DFT results

formula  system  method  remark  binding energy (positive if bound) relative to 2 separate atoms of interstitial F 5.0 Å into the amorphous InGaZnO4 (Fermi level at the CBM of amorphous InGaZnO4) [eV]
missing O atom with 2 F atoms added, near the boundary of amorphous HfO$_2$ on amorphous InGaZnO$_4$  in the amorphous InGaZnO$_4$, 6.3 Å away from interface 1  hybrid DFT (HSE06)  one site in one model; includes a wider rearrangement of the stack; not checked against measurements  1.99